- ordered CsCd$_{0.5}$Hg$_{0.5}$Cl$_3$ (Fm$\bar{3}$m): RPBE (remark: doubtful: the cell and its end members may not have kept one structure) enthalpy of mixing ΔH$_{mix}$ from the Pm$\bar{3}$m end members CsCdCl$_3$ and CsHgCl$_3$ 2.383 meV/atom